Simulation summary

transition-state theory on rev-vdW-DF2//r2SCAN+rVV10 (no better than guessing on published processes) run on adsorbate-free W(110) against model SiOCH (methylated a-SiO₂, 2.8 Si-bound CH₃ and 1.4 OH per square nanometre), initial uptake of tricarbonyl(2,3-dimethylbutadiene)ruthenium with no inhibitor, at 10 Pa precursor (remark: this method missed its lab check on sticking probabilities; first steps on ideal surfaces, not a film's selectivity; one patch of a glass that a learned potential made; the limits are for a further step that takes 1 s or no time; the slab may have a lower form; this approach missed its lab check on selectivity; uptake on SiOCH may be too low; uptake on W(110) may be too high) finished: lower bound on log10(r_uptake on W(110) / r_uptake on SiOCH) at 250 °C = 12.6, lower bound on log10(r_uptake on W(110) / r_uptake on SiOCH) at 350 °C = 11.6, upper limit of log10(R_W(110)/R_SiOCH) for uptake at 250 °C = 15.0, upper limit of log10(R_W(110)/R_SiOCH) for uptake at 350 °C = 14.0